Simulation summary

We ran r²SCAN+rVV10 on LiSbPo2 (C2/c) and found that its field gradient Vzz (Li) is 0.05 ×10²¹ V/m², its field gradient's asymmetry (Li) is 0.02, its quadrupole coupling size (Li) is 0.047 MHz, its highest NQR line (Li) is 0.024 MHz, its field gradient Vzz (Sb) is 9.89 ×10²¹ V/m² and its field gradient's asymmetry (Sb) is 0.41. When Bi6AtO12 (R-3) is calculated with r²SCAN+rVV10, the field gradient Vzz (Bi) is -21.6 ×10²¹ V/m², the field gradient's asymmetry (Bi) is 0.68, the quadrupole coupling size (Bi) is 220 MHz, the highest NQR line (Bi) is 35.3 MHz, the field gradient Vzz (At) is -1.33 ×10²¹ V/m² and the field gradient's asymmetry (At) is 0.00.